First-principles data

According to HSE06@PBE, InGa<sub>3</sub>AlSbAs<sub>4</sub> in Cm has a calculated band gap of 0.79 eV.